Calculated properties

At the level of a mean-field microkinetic model on optB88-vdW//rev-vdW-DF2 (worse than guessing on published processes), thermal ALD of CuAl2 on Al/Cu-terminated θ-CuAl2(101) from [CuI]3, then Al(CH3)2Cl, then H2 (doses: 10 Pa for 2 s then 100 Pa for 10 s then 100 Pa for 10 s, with 5 s purges) (remark: this model missed its lab check; growth may be false or begin too cold, as the functionals may put it too far downhill; growth from the precursor alone may be false; saturation is unsure, as dense layers rebuild the surface; unlimited, CVD-like growth from an endless supply of gas, off the film's composition, with solid C favoured; not yet steady) shows a net areal density of Al atoms added per cycle at 200 °C of 0.00 atoms/nm² and a net areal density of Cu atoms added per cycle at 200 °C of 14 atoms/nm².
At the level of a mean-field microkinetic model on RPBE//rev-vdW-DF2 (worse than guessing on published processes), thermal atomic layer deposition of NiAl from NiCl₂ followed by Al(C₂H₅)₃ on the Al-terminated NiAl(100) surface (doses: 10 Pa for 2 s then 100 Pa for 10 s, with 5 s purges) (remark: this model missed its lab check; depends on steps whose barriers are unknown; growth may be false or begin too cold, as the functionals may put it too far downhill; growth from the precursor alone may be false; self-limited growth, off the film's composition) shows a net areal density of Al atoms added per cycle at 100 °C of 0.00 atoms/nm² and a net areal density of Ni atoms added per cycle at 100 °C of 0.90 atoms/nm².
According to a mean-field microkinetic model on rev-vdW-DF2 (worse than guessing on published processes), thermal ALD of CuAl on Al/Cu-terminated η2-CuAl(001) (axes b < c < a) from Cu(dmap)2, then Al(CH3)3, then H2 (doses: 10 Pa for 2 s then 100 Pa for 10 s then 100 Pa for 10 s, with 5 s purges, dmap: 1-dimethylamino-2-propoxide) (remark: this model missed its lab check; growth from the precursor alone may be false; the precursor already loosens a ligand as it lands; the model has no sink for the precursor's carbon, so any that stays limits growth; saturation is unsure, as dense layers rebuild the surface; unlimited, CVD-like growth from an endless supply of gas, off the film's composition, with solid C favoured) has a net areal density of Al atoms added per cycle at 300 °C of 3.4 atoms/nm² and a net areal density of Cu atoms added per cycle at 300 °C of 32 atoms/nm².